| Crystal | Space group | Case | Theory | Result |
|---|---|---|---|---|
| TiSiO4 | P-421m, No. 113 | (001) surface plane, film 11.4 angstroms in thickness | r2SCAN | ionization potential 5.3 eV |
| Sb2CrS6 | C2/m, No. 12 | sheet, layer number N = 1 | rVV10 | formation energy -0.3 eV/atom |